Computed values

Within LC-ωPBE, a C dangling bond (backed by three C, a C on a Si site of the top layer) near the interface of SiO2 on the polar faces of 4H-SiC (model 4) (0.9 Å into the 4H-SiC from interface 1, the Si face, (0001), of 4H-SiC against SiO2, total charge 0, reaction: among the atoms of C• + NH3, a step that breaks Si-N and forms C-N) (remark: one path at one site in one model; a more direct path may be much lower; not checked against measurements) is found to have an apparent activation energy relative to the separated neutral dangling bond and gas-phase NH3 of 1.60 eV. a two-atom system of uncharged P and As in free space (lowest-energy electronic solution found) was studied in scalar-relativistic r2SCAN, where its highest occupied orbital eigenvalue ε_H at 1.8 Å equals -7.09 eV and its highest occupied orbital eigenvalue ε_H at 2 Å equals -7.06 eV.